CaScAlSiO6 (P2_1/c, no. 14), 600 K by r2SCAN => phonon thermal conductivity in the a direction inside one 100 nm grain 3.6 W/(m K), b-axis lattice thermal conductivity of a single 100 nm grain 2.5 W/(m K), c-axis lattice thermal conductivity of a single 100 nm grain 2.7 W/(m K)